1. Mg2Ge2Se3Te3 (space group Cm): r2SCAN calculated band gap 0.00 eV
2. ScSbS3 (space group P21/m, #11): LDA calculated band gap 0.63 eV
3. Na5Cl4Br (space group C2/m, #12): HISS calculated band gap 6.39 eV
4. Li2BeSn (space group F-43m): PBEsol calculated band gap 0.00 eV
5. BaPt2Ga2, film with its surfaces parallel to the (100) planes, slab thickness of about 9 Å: HSE06 calculated band gap 0.00 eV
6. Sc3Au3ZnSn2 (space group Amm2): r²SCAN+D3(BJ)+SOC calculated band gap 0.00 eV
7. LiBaAlF6 (space group P312, #149): vdW-DF-C09 calculated band gap 7.09 eV
8. CaPd2Sn (space group Pmmn): HSE06 calculated band gap 0.00 eV
9. InGa5Se2S4 (space group Cm, #8), atomically thin sheet, number of layers: 2: HSE06+D3 calculated band gap 2.54 eV
10. Sr2IrAuIn4 (space group Amm2, #38), (010) face, film 6.7 angstroms in thickness: LDA calculated band gap 0.00 eV
11. RbKCuAs (space group Ama2, #40): r2SCAN calculated band gap 1.41 eV
12. NbNi2Al5 (space group I4/mmm, #139), (100) face, film 3.9 angstroms in thickness: HSE06 calculated band gap 0.00 eV